crystal & system & functional & remark & 10 eV total electron ionisation (EI) cross-section [Å²] & 12 eV total electron ionisation (EI) cross-section [Å²] & 15 eV total electron ionisation (EI) cross-section [Å²] & 20 eV total electron ionisation (EI) cross-section [Å²] & 30 eV total electron ionisation (EI) cross-section [Å²] & 50 eV total electron ionisation (EI) cross-section [Å²] \\
\hline
gaseous LaH2(NH2) & name: amidodihydridolanthanum & binary-encounter-Bethe (BEB) theory on G0W0 levels//ωB97X-D3(BJ) & not checked against measurements & 0.760 & 2.13 & 4.03 & 6.36 & 8.91 & 10.7 \\